First-principles data

With r²SCAN+rVV10, we obtain for Sc on Cd's site in Mg3CdTe4 [P-43m] (an ordered alloy) a nearest-neighbor Sc-Te distance (charge state 0) of 2.86 Å and a displacement of Sc from the lattice site in charge state 0 of 0.01 Å.